Compound & Symmetry & Method & Remark & Energy of mixing from K4InBr5 and K4InI5 in the I4/m structure [meV/atom] \\
\hline
K4InI3Br2 & C2/m & SCAN0 & doubtful: it includes the strain energy of another functional's geometry & 8.557 \\